Relaxed structures from a DFT study of the ligand transfer F* + Hhfac → hfac* + HF, which hands hfac to a top Ga atom (originally bonded to 3 F and 2 O) on fluorinated β-Ga2O3(010), with 11.6 F per nm²

They can include metastable forms and reference structures, such as a clean host or a free molecule. Learned potentials proposed many of the starting structures, and made any amorphous part.

A slab (C5F38Ga48H2O58), relaxed in r2SCAN+rVV10 with the first 48 atoms held:
151
Lattice="11.595 0 0 -2.9132 11.8541 0 0 0 30" pbc="T T F"
F 0.421 1.846 6.002
F 6.207 1.847 6.006
F 2.45 10.017 6.001
F 8.243 10.016 6
F 1.438 5.93 6.186
F 7.235 5.929 6.186
F 4.337 5.929 6.371
F 10.134 5.93 6.371
Ga 0.072 5.023 7.224
Ga 5.868 5.022 7.224
Ga 2.802 6.839 7.224
Ga 8.6 6.838 7.224
F 1.545 0.019 7.572
F 7.342 0.02 7.572
Ga 1.18 1.976 7.566
Ga 6.975 1.976 7.567
O 1.456 3.825 7.609
F 4.438 3.794 7.647
O 7.253 3.825 7.608
F 10.237 3.793 7.646
O 1.418 8.035 7.608
O 7.216 8.034 7.609
F -1.565 8.067 7.646
F 4.232 8.066 7.645
Ga 1.692 9.885 7.566
Ga 7.489 9.884 7.566
F 1.327 11.842 7.574
F 7.126 11.844 7.573
O 0.003 5.939 8.832
O 2.871 5.923 8.832
O 5.801 5.938 8.832
O 8.669 5.922 8.832
O 2.711 2.022 8.922
O 8.508 2.022 8.923
Ga 2.882 4.02 8.894
Ga 8.68 4.019 8.893
Ga -0.009 7.841 8.893
Ga 5.79 7.84 8.894
O 0.161 9.838 8.921
O 5.959 9.839 8.92
Ga 4.268 1.071 9.055
Ga 10.066 1.071 9.054
O 0.104 1.823 9.086
O 5.9 1.823 9.087
O 2.77 10.037 9.085
O 8.567 10.038 9.085
Ga -1.396 10.79 9.053
Ga 4.402 10.79 9.053
Ga -0.037 4.845 10.32
Ga 5.751 4.849 10.323
Ga 2.915 7.013 10.318
Ga 8.709 7.015 10.317
O 4.148 3.963 10.384
O 9.95 3.968 10.379
O -1.282 7.896 10.373
O 4.518 7.9 10.372
Ga 7.144 1.866 10.549
O 1.527 3.833 10.477
O 7.334 3.856 10.463
O 1.334 8.005 10.459
O 7.145 8.028 10.477
Ga 1.527 9.996 10.549
O 4.269 0.05 10.575
O 10.057 0.077 10.605
Ga 1.335 1.846 10.575
Ga 7.339 10.021 10.575
O -1.384 11.788 10.602
O 4.404 11.81 10.575
O 2.807 5.975 11.844
Ga 2.969 4.057 11.915
Ga 8.766 4.091 11.891
O 0.044 5.856 11.869
O 5.846 5.882 11.855
O 8.61 6.005 11.865
Ga -0.101 7.771 11.883
Ga 5.7 7.802 11.888
O 2.786 2.063 11.992
O 8.582 2.087 11.992
O 0.093 9.775 11.989
O 5.892 9.796 11.988
O 2.727 9.867 12.045
Ga 4.361 1.076 12.106
O 0.187 1.898 12.117
O 5.949 1.989 12.05
O 8.492 9.971 12.113
Ga 4.314 10.779 12.104
Ga 10.151 1.072 12.174
Ga -1.47 10.795 12.172
O 4.154 4.147 13.421
O 9.996 4.097 13.383
Ga 0.042 4.825 13.393
Ga 5.796 4.861 13.386
Ga 2.846 6.979 13.372
Ga 8.613 7.035 13.384
O -1.349 7.787 13.357
O 4.462 7.764 13.359
Ga 7.217 1.932 13.515
O 1.592 3.884 13.513
O 7.384 3.958 13.484
O 1.273 7.903 13.474
O 7.076 8.002 13.528
Ga 1.472 9.911 13.517
O 7.244 0.018 13.583
Ga 1.459 1.875 13.607
Ga 7.234 9.998 13.605
O 1.446 11.821 13.575
O 10.079 0.052 13.73
O -1.394 11.815 13.728
F -0.085 2.012 14.842
O 2.922 2.1 14.849
F 5.712 2.15 14.764
F 5.957 5.996 14.814
F 2.998 9.666 14.784
F 8.771 9.855 14.846
O 8.53 2.202 14.869
Ga 8.862 4.036 14.875
F 0.091 5.932 14.872
F 2.85 5.985 14.906
F 8.595 5.97 14.883
Ga -0.239 7.844 14.856
Ga 5.545 7.917 14.874
O 0.156 9.662 14.876
O 5.794 9.758 14.871
Ga 3.036 3.965 14.977
Ga 4.327 0.913 15.164
Ga 4.369 10.935 15.183
Ga 9.853 1.046 15.298
Ga -1.166 10.83 15.298
F 2.886 11.844 16.039
O 4.508 4.151 16.213
F 8.453 0.042 16.257
F 0.245 11.824 16.259
O 1.731 4.126 16.4
F 9.661 4.096 16.429
F -1.109 7.813 16.376
F 4.858 7.651 16.469
H -0.003 0.033 16.937
F 10.733 0.76 16.911
F -2.051 11.149 16.898
F 6.735 5.119 17.252
C 4.404 4.659 17.372
C 1.988 4.598 17.545
F -0.042 5.719 17.907
C 5.749 4.824 18.098
C 3.235 4.94 18.062
C 0.737 4.771 18.422
F 0.06 3.623 18.472
F 6.05 3.65 18.687
F 5.697 5.762 19.041
H 3.298 5.361 19.053
F 1.055 5.123 19.677

A slab (C5F38Ga48H2O58), relaxed in r2SCAN+rVV10 with the first 48 atoms held:
151
Lattice="11.595 0 0 -2.9132 11.8541 0 0 0 30" pbc="T T F"
F 0.421 1.846 6.002
F 6.207 1.847 6.006
F 2.45 10.017 6.001
F 8.243 10.016 6
F 1.438 5.93 6.186
F 7.235 5.929 6.186
F 4.337 5.929 6.371
F 10.134 5.93 6.371
Ga 0.072 5.023 7.224
Ga 5.868 5.022 7.224
Ga 2.802 6.839 7.224
Ga 8.6 6.838 7.224
F 1.545 0.019 7.572
F 7.342 0.02 7.572
Ga 1.18 1.976 7.566
Ga 6.975 1.976 7.567
O 1.456 3.825 7.609
F 4.438 3.794 7.647
O 7.253 3.825 7.608
F 10.237 3.793 7.646
O 1.418 8.035 7.608
O 7.216 8.034 7.609
F -1.565 8.067 7.646
F 4.232 8.066 7.645
Ga 1.692 9.885 7.566
Ga 7.489 9.884 7.566
F 1.327 11.842 7.574
F 7.126 11.844 7.573
O 0.003 5.939 8.832
O 2.871 5.923 8.832
O 5.801 5.938 8.832
O 8.669 5.922 8.832
O 2.711 2.022 8.922
O 8.508 2.022 8.923
Ga 2.882 4.02 8.894
Ga 8.68 4.019 8.893
Ga -0.009 7.841 8.893
Ga 5.79 7.84 8.894
O 0.161 9.838 8.921
O 5.959 9.839 8.92
Ga 4.268 1.071 9.055
Ga 10.066 1.071 9.054
O 0.104 1.823 9.086
O 5.9 1.823 9.087
O 2.77 10.037 9.085
O 8.567 10.038 9.085
Ga -1.396 10.79 9.053
Ga 4.402 10.79 9.053
Ga -0.033 4.844 10.316
Ga 5.759 4.848 10.323
Ga 2.909 7.014 10.317
Ga 8.71 7.018 10.314
O 4.155 3.967 10.384
O 9.955 3.972 10.376
O -1.285 7.906 10.368
O 4.515 7.889 10.376
O 1.536 3.843 10.469
O 7.335 3.853 10.463
O 1.341 8.024 10.468
O 7.131 8.006 10.466
O 4.266 0.075 10.607
O 10.059 0.058 10.583
Ga 1.35 1.845 10.56
Ga 7.134 1.857 10.557
Ga 1.531 10.021 10.569
Ga 7.333 10.002 10.561
O -1.393 11.786 10.603
O 4.409 11.799 10.584
O 0.061 5.893 11.841
Ga 2.978 4.064 11.9
Ga 8.769 4.087 11.884
O 5.844 5.853 11.877
O 2.817 5.981 11.852
O 8.603 6 11.853
Ga -0.103 7.807 11.872
Ga 5.698 7.776 11.888
O 2.789 2.078 11.988
O 8.591 2.093 11.974
O 0.088 9.786 12.002
O 5.886 9.77 11.977
Ga 10.153 1.077 12.123
O 0.176 1.934 12.078
O 5.968 1.976 12.067
O 2.695 9.926 12.092
O 8.501 9.885 12.074
Ga 4.318 10.774 12.124
Ga 4.369 1.08 12.178
Ga -1.494 10.777 12.168
O 10.008 4.144 13.364
Ga 5.833 4.834 13.409
Ga 0.032 4.897 13.375
Ga 2.839 7.006 13.368
Ga 8.608 7 13.389
O -1.34 7.726 13.368
O 4.462 7.759 13.36
Ga 7.262 1.907 13.54
O 1.573 3.941 13.483
O 7.421 3.932 13.515
O 4.176 4.13 13.451
O 1.281 7.94 13.502
O 7.049 7.937 13.526
O 7.289 0.008 13.603
O 10.118 0 13.611
Ga 1.427 1.852 13.559
Ga 1.444 10.004 13.594
Ga 7.227 9.953 13.558
O 4.347 0.049 13.712
O -1.462 11.81 13.696
F 5.755 2.174 14.723
O 2.833 2.129 14.797
O 8.68 2.122 14.836
F -0.114 2.181 14.78
Ga -0.196 7.892 14.815
F 3.001 9.699 14.793
F 8.752 9.7 14.769
Ga 2.943 3.962 14.866
Ga 8.932 3.965 14.876
F 5.881 5.918 14.895
F 8.59 5.943 14.89
F 0.112 5.963 14.894
F 2.875 5.95 14.874
Ga 5.535 7.903 14.877
O 0.039 9.719 14.863
O 5.807 9.745 14.852
Ga 10.057 0.922 15.221
Ga 4.436 10.958 15.222
Ga 4.295 1.023 15.352
Ga -1.39 10.896 15.36
F 11.516 0.065 16.083
F 3.002 11.839 16.082
F 2.893 0.034 16.258
F 8.712 0.011 16.261
F 9.676 4.137 16.45
F -0.957 7.75 16.473
F 4.829 7.713 16.466
O 2.326 4.283 16.61
O 4.426 2.238 16.878
H -1.323 8.927 16.892
F -1.594 9.908 17.059
C 2.208 3.903 17.806
F 0.537 5.595 17.872
C 3.973 2.2 18.055
C 1.011 4.554 18.539
C 2.954 2.998 18.556
F 1.522 11.796 18.584
F 0.038 3.642 18.675
C 4.662 1.193 18.998
F 5.981 1.406 18.986
H 2.683 2.888 19.595
F 1.371 4.96 19.767
F 4.231 1.299 20.261

A slab (C5F37Ga48HO58), relaxed in r2SCAN+rVV10 with the first 48 atoms held:
149
Lattice="11.595 0 0 -2.9132 11.8541 0 0 0 30" pbc="T T F"
F 0.421 1.846 6.002
F 6.207 1.847 6.006
F 2.45 10.017 6.001
F 8.243 10.016 6
F 1.438 5.93 6.186
F 7.235 5.929 6.186
F 4.337 5.929 6.371
F 10.134 5.93 6.371
Ga 0.072 5.023 7.224
Ga 5.868 5.022 7.224
Ga 2.802 6.839 7.224
Ga 8.6 6.838 7.224
F 1.545 0.019 7.572
F 7.342 0.02 7.572
Ga 1.18 1.976 7.566
Ga 6.975 1.976 7.567
O 1.456 3.825 7.609
F 4.438 3.794 7.647
O 7.253 3.825 7.608
F 10.237 3.793 7.646
O 1.418 8.035 7.608
O 7.216 8.034 7.609
F -1.565 8.067 7.646
F 4.232 8.066 7.645
Ga 1.692 9.885 7.566
Ga 7.489 9.884 7.566
F 1.327 11.842 7.574
F 7.126 11.844 7.573
O 0.003 5.939 8.832
O 2.871 5.923 8.832
O 5.801 5.938 8.832
O 8.669 5.922 8.832
O 2.711 2.022 8.922
O 8.508 2.022 8.923
Ga 2.882 4.02 8.894
Ga 8.68 4.019 8.893
Ga -0.009 7.841 8.893
Ga 5.79 7.84 8.894
O 0.161 9.838 8.921
O 5.959 9.839 8.92
Ga 4.268 1.071 9.055
Ga 10.066 1.071 9.054
O 0.104 1.823 9.086
O 5.9 1.823 9.087
O 2.77 10.037 9.085
O 8.567 10.038 9.085
Ga -1.396 10.79 9.053
Ga 4.402 10.79 9.053
Ga -0.033 4.851 10.325
Ga 5.759 4.851 10.327
Ga 2.908 7.011 10.321
Ga 8.705 7.009 10.322
O 4.152 3.973 10.386
O 9.954 3.973 10.377
O -1.287 7.891 10.371
O 4.515 7.889 10.374
O 1.538 3.85 10.471
O 7.335 3.85 10.471
O 1.333 8.011 10.467
O 7.133 8.011 10.472
O 4.268 0.06 10.587
O 10.06 0.062 10.589
Ga 1.342 1.862 10.563
Ga 7.14 1.86 10.558
Ga 1.531 10.002 10.558
Ga 7.332 10.005 10.562
O -1.387 11.803 10.586
O 4.404 11.8 10.587
Ga 2.981 4.08 11.916
Ga 8.781 4.079 11.895
O 0.056 5.871 11.869
O 5.849 5.86 11.877
O 2.805 5.997 11.865
O 8.598 5.989 11.864
Ga -0.116 7.783 11.887
Ga 5.69 7.778 11.89
O 2.792 2.082 11.986
O 8.591 2.086 11.982
O 0.084 9.776 11.98
O 5.886 9.778 11.983
Ga 4.365 1.087 12.124
Ga 10.164 1.081 12.132
O 0.173 1.958 12.083
O 5.969 1.97 12.077
O 2.707 9.887 12.073
O 8.506 9.911 12.078
Ga -1.484 10.786 12.13
Ga 4.31 10.769 12.123
O 4.167 4.131 13.423
O 10.005 4.123 13.385
Ga 5.817 4.826 13.405
Ga 0.047 4.86 13.407
Ga 2.824 7.015 13.389
Ga 8.607 6.998 13.397
O -1.359 7.759 13.359
O 4.45 7.78 13.363
Ga 7.258 1.907 13.55
O 1.601 3.911 13.511
O 7.399 3.906 13.54
O 1.258 7.953 13.528
O 7.066 7.972 13.523
Ga 1.43 9.938 13.549
O 1.47 0.019 13.625
O 7.263 0.003 13.614
Ga 1.462 1.921 13.564
Ga 7.229 9.951 13.558
O 1.424 11.835 13.604
O 7.212 11.848 13.627
F -0.102 2.139 14.809
O 2.915 2.106 14.848
F 5.722 2.098 14.793
O 8.681 2.105 14.836
F 5.946 5.987 14.817
F 2.991 9.716 14.814
F 8.786 9.731 14.811
O 0.006 9.759 14.842
Ga 8.911 3.963 14.895
F 8.596 5.933 14.886
F 0.091 5.969 14.873
F 2.862 5.991 14.905
Ga -0.286 7.915 14.874
Ga 5.538 7.907 14.874
O 5.803 9.75 14.869
Ga 3.044 3.973 14.976
Ga 4.277 0.892 15.204
Ga 10.065 0.918 15.229
Ga -1.378 10.956 15.23
Ga 4.42 10.956 15.223
F 0.006 0.009 16.091
F 2.882 11.844 16.09
O 4.516 4.135 16.214
F 2.907 0.002 16.271
F 8.695 0.011 16.27
O 1.74 4.135 16.401
F -1.045 7.804 16.443
F 9.586 4.093 16.498
F 4.862 7.656 16.476
F 6.746 5.104 17.249
C 4.418 4.641 17.375
C 2.001 4.594 17.551
F -0.04 5.692 17.932
C 5.767 4.791 18.095
C 3.252 4.928 18.067
C 0.754 4.753 18.435
F 0.09 3.595 18.485
F 6.072 3.605 18.658
H 3.319 5.346 19.058
F 5.721 5.709 19.059
F 1.078 5.1 19.69
